A Hf atom (bonded to 6 O at 1.88 to 2.73 Å; 2.6 Å from the defect's centre; 0.7 Å into the monoclinic HfO2 from the interface) at an O vacancy (charge +2; 2.6 Å into the monoclinic HfO2 from the interface) in a stack of monoclinic HfO2(001) film on an amorphous SiO2 substrate was studied in HSE06 ΔSCF (remark: atoms' shifts narrowly missed their lab check; one small model of the interface; the frozen core made Hf's shifts 21% too large in test molecules), where its Hf 4f BE shift vs. the mean BE inside defect-free m-HfO2 equals 0.50 eV.